First-principles data

Compound & Symmetry & System & Method & Electronic density of states near the Fermi level (within about 0.4 eV) [states/eV per atom] \\
\hline
beta-WB & - & Ga-on-B substitution, 1 in every 14 substituted & r2SCAN+SOC & 0.360 \\
Ba2Zn & I4/mmm, #139 & Mg-on-Zn substitution, 1 in every 9 substituted & r²SCAN & 0.948 \\